Calculated properties

## Zn2Pt2Ba in I4/mmm, no. 139, (100) surface, d_slab = 6.5 Å
AM05 results
work function: 2.92 eV

## A15 SnTa3, point defect Be_{Sn}, 6.25% Be doping
TASK results
remark: doubtful: the k-mesh, or the interpolation on it, may be too coarse
D(E) averaged from about 0.4 eV below to about 0.4 eV above EF: 0.866 states/eV per atom

## ZnVSrF6 in P312, no. 149
PET-OMat-S (machine-learned potential) results
compression modulus: 65 GPa

## Ag2Pd2CaSr in Imm2, no. 44
LAK results
D(E) averaged from about 0.4 eV below to about 0.4 eV above EF: 0.327 states/eV per atom